Simulation summary

GaScBN3 (P3m1)
functional: r2SCAN
CBM effective mass: 0.27 m0

tetragonal CrFeGa2 (P4/mmm), uniaxial strain ∥ [110]: +1.6%
functional: MACE-MPA-0 (machine-learned potential)
elastic strain energy: 1.511 meV per atom
uniaxial normal stress (compression negative): 2.212 GPa